| Compound | Space group | Case | Method | Result |
|---|---|---|---|---|
| ZrCrSi | P-62m | no spin | r²SCAN | mass density 6.14 g/cm3; crystal binding energy relative to isolated atoms 5.06 eV/atom; DOS at the Fermi level 1.808 per eV per atom |
| MgNpRuO6 | P-31c | - | r²SCAN | mass density 7.35 g/cm3; energy relative to competing phases 66 meV atom⁻¹; crystal binding energy relative to isolated atoms 5.62 eV/atom |